CaCdIn$_{4}$Se$_{4}$S$_{4}$ [F$\bar{4}$3m], (310) facet by r2SCAN+rVV10 → specific surface energy 0.5 J/m2
GaAl$_{2}$BC$_{3}$ [P6$_{3}$mc] by r2SCAN+rVV10 → mass density 3.52 g cm⁻³, atomisation energy per atom 5.75 eV atom⁻¹
Cd$_{4}$Ta$_{3}$SbO$_{14}$ [R$\bar{3}$m] by r2SCAN → heat of formation -2.3 eV atom⁻¹
Ti$_{4}$Pb$_{2}$C$_{3}$ [R$\bar{3}$m] by r2SCAN → heat of formation -0.7 eV atom⁻¹
Ir$_{4}$Zn$_{4}$B [I4/mmm], spin-paired calculation by r2SCAN → mass density 14.31 g cm⁻³, atomisation energy per atom 4.67 eV atom⁻¹, density of states at the Fermi level 0.366 per eV per atom
CsCo$_{24}$Ge$_{26}$ [C2] by r2SCAN → mass density 8.11 g cm⁻³, decomposition energy (negative if stable) 100 meV/atom, atomisation energy per atom 4.23 eV atom⁻¹, density of states at the Fermi level 0.23 per eV per atom
Sc$_{3}$Hf$_{2}$TiC$_{4}$ [P$\bar{3}$m1] by r2SCAN (remark: the magnetic order is undecided) → maximum local moment m$_{max}$ 0.06 μ_B, saturation magnetisation μ_0M_s 0.02 T, magnitude of the spin polarization at the Fermi level 6 %
NaMn$_{4}$CoBi$_{4}$ [C2/m] by r2SCAN → cell volume per atom 23 Å3/atom
half-Heusler MnIrSb by r2SCAN → mass density 10.72 g cm⁻³, decomposition energy (negative if stable) 32 meV/atom, atomisation energy per atom 4.69 eV atom⁻¹, density of states at the Fermi level 0.52 per eV per atom
Au$_{17}$InAl$_{18}$S$_{36}$ [Amm2] by HSE06 → calculated E$_{g}$ (with SOC) 1.06 eV, mass density 6.02 g cm⁻³, decomposition energy (negative if stable) 15 meV/atom
CaLaCu$_{4}$ [C2/m] by r2SCAN → cell volume per atom 19 Å3/atom
Mg$_{9}$PdSi$_{10}$P$_{20}$ [I$\bar{4}$] by r2SCAN → net magnetic moment μ 0.0 Bohr magnetons per atom
Zn3CrO6 [P-421m] by r2SCAN+rVV10 → mass density 4.45 g cm⁻³, atomisation energy per atom 4.24 eV atom⁻¹
Mn$_{2}$ScTaO$_{6}$ [P1] by r2SCAN+U → elastic shear modulus 53 GPa, Young's modulus (Y) 142 GPa
Zr$_{17}$N$_{18}$ [R$\bar{3}$m] by r2SCAN → calculated band gap 0.0 eV
Li$_{3}$Bi$_{3}$Te$_{2}$O$_{12}$ [Ia$\bar{3}$d] by PBEsol → bulk modulus B 117 GPa